Simulation summary

We ran r²SCAN+rVV10 on BaAl₅ (space group P6/mmm, hexagonal) and found that its crystal density is 3.49 g/cm3, its energy above the convex hull of competing phases is 74 meV per atom, its cohesive energy is 3.65 eV atom⁻¹ and its DOS at E_F is 0.40 per eV per atom.

When zirconium tritelluride (space group P2₁/m, monoclinic) is calculated with r²SCAN+rVV10, the crystal density is 6.67 g/cm3, the cohesive energy is 4.20 eV atom⁻¹ and the DOS at E_F is 0.297 per eV per atom. As measured, ZrTe3 (P21/m) has a density of 6970 kg/m³.

We ran r2SCAN on Ca₂Ni₂Cu (space group Immm, orthorhombic) and found that its crystal density is 4.78 g/cm3, its energy above the convex hull of competing phases is 12 meV per atom, its cohesive energy is 3.57 eV atom⁻¹ and its DOS at E_F is 0.45 per eV per atom.

We ran r2SCAN on NaCaAlSi₂O₇ (space group P2₁, monoclinic) and found that its crystal density is 2.92 g/cm3, its energy above the convex hull of competing phases is 1 meV per atom and its cohesive energy is 6.10 eV atom⁻¹. Experimentally, NaCaAlSi2O7 (melilite, P-421m) has a density of 2.912 g/cm³ (X-ray).

When MgHf₄N₅ (space group C2/m, monoclinic) is calculated with r2SCAN, the crystal density is 11.81 g/cm3, the energy above the convex hull of competing phases is 33 meV per atom, the cohesive energy is 6.92 eV atom⁻¹ and the DOS at E_F is 0.22 per eV per atom.

When Sr2InRuO6 (space group P21/c) is calculated with r2SCAN, the crystal density is 6.21 g/cm3, the energy above the convex hull of competing phases is -19 meV per atom and the cohesive energy is 5.15 eV atom⁻¹.

When CuCrAs2S6 (space group P21/c) is calculated with r²SCAN+rVV10, the crystal density is 3.66 g/cm3, the energy above the convex hull of competing phases is 137 meV per atom and the cohesive energy is 3.55 eV atom⁻¹.

When Li₂Sn₂Se₃ (space group P1̄, triclinic) is calculated with r2SCAN, the crystal density is 4.22 g/cm3 and the energy above the convex hull of competing phases is 66 meV per atom.

We ran r²SCAN+rVV10 on Rb₂Bi₄Se₇ (space group P2₁/m, monoclinic) and found that its crystal density is 6.26 g/cm3, its energy above the convex hull of competing phases is 3 meV per atom and its cohesive energy is 3.11 eV atom⁻¹.

We ran r2SCAN on Ba2AgTe4 (space group P-4m2) and found that its crystal density is 6.08 g/cm3, its energy above the convex hull of competing phases is 33 meV per atom, its cohesive energy is 3.52 eV atom⁻¹ and its DOS at E_F is 0.39 per eV per atom.

When Dy2RhAl4Si2 (space group I4/mmm) is calculated with r2SCAN, the crystal density is 5.89 g/cm3, the energy above the convex hull of competing phases is -26 meV per atom and the DOS at E_F is 0.27 per eV per atom.

When MgPtO3 (space group R-3) is calculated with r2SCAN, the crystal density is 8.25 g/cm3, the energy above the convex hull of competing phases is 18 meV per atom and the cohesive energy is 4.76 eV atom⁻¹.

We ran r2SCAN on Cu2B2SeS3 (space group C2) and found that its crystal density is 4.57 g/cm3, its energy above the convex hull of competing phases is 21 meV per atom and its cohesive energy is 4.31 eV atom⁻¹.

When IrSbS (space group Pca2₁, orthorhombic) is calculated with r²SCAN+rVV10, the crystal density is 10.36 g/cm3, the energy above the convex hull of competing phases is -117 meV per atom and the cohesive energy is 5.09 eV atom⁻¹. Experiment gives IrSbS (pyrite type, P213) a density of 10.45 g/cm³ (298 K, ordered, X-ray density).

When Cu5Sn7 (space group I4mm) is calculated with r²SCAN+rVV10, the crystal density is 7.96 g/cm3, the energy above the convex hull of competing phases is 138 meV per atom, the cohesive energy is 3.62 eV atom⁻¹ and the DOS at E_F is 0.35 per eV per atom.

We ran r2SCAN on Ba₂NbO₄ (space group I4/mmm, tetragonal) and found that its crystal density is 6.36 g/cm3, its energy above the convex hull of competing phases is 5 meV per atom, its cohesive energy is 6.13 eV atom⁻¹ and its DOS at E_F is 0.27 per eV per atom.